Simulation summary

At the RPBE on r²SCAN geometries level, zinc interstitial migration in tantalum metal (Ta) in Im$\bar{3}$m, No. 229 (remark: the same calculation in r2SCAN missed its lab check) shows an energy of the highest transition state relative to the substitutional impurity of 3.66 eV.